Q: What does r²SCAN+rVV10 give for a VN(001)/P4mm-BaTiO3(001)/VN(001) capacitor under short-circuit boundary conditions (17 cation planes thick, ending in BaO, rock-salt VN strained to fit the film, abrupt single-domain model, at the interface that the polarization points away from) (remark: not checked against measurements)?
A: The out-of-plane separation Δz between the film's outermost cations and the electrode's terminating plane is 2.80 Å, the buckling of the first electrode layer is 0.71 Å, the areal Bader charge density of the nearer half of the electrode is 1.35 e/nm², the average Bader charge of the film's outermost O atoms is -1.23 e and the maximum height of the film's O atoms above its outermost cation plane is 0.61 Å.

Task: estimate the r²SCAN+rVV10 result for a ferroelectric Pca2_1 Hf0.5Zr0.5O2(111) film sandwiched between Ru(0001) electrodes under short-circuit conditions (6 cation planes thick, ordered alloy, hcp Ru strained to fit the film, abrupt single-domain model, polarization counted from cubic fluorite, with La in place of all the outermost cations and 1/2 O removed for each outermost cation at its top interface, polarized away from the top interface, at the interface that the polarization points toward) (remark: not checked against measurements).
Answer: out-of-plane separation Δz between the film's outermost cations and the electrode's terminating plane 2.82 Å, buckling of the first electrode layer 0.17 Å, areal Bader charge density of the nearer half of the electrode -0.63 e/nm², average Bader charge of the film's outermost O atoms -1.27 e and maximum height of the film's O atoms above its outermost cation plane 0.81 Å